Calculated properties

Calculations on interstitial hydrogen in amorphous InGaZnO4 quenched at 270 K/ps with HSE06 (relaxed in HSE06) (remark: a learned potential made the glass; not checked against measurements; in r2SCAN it would probably ionise first at some sites) yield a std. dev. of the lowest single-hop energy barrier over sites, H migration among metal sites, charge state -1 of 0.34 eV.

With DD-PBE0, we obtain for an O vacancy holding two H in amorphous In2O3 (remark: a learned potential made the glass; not checked against measurements; in r2SCAN it would probably ionise first at some sites) a σ over sites of the lowest single-hop ΔE‡ for 2 M–H → M–H + OH at q = 0 of 0.20 eV and a std. dev. of the lowest single-hop energy barrier over sites, H migration among metal sites, charge state 0 of 0.46 eV.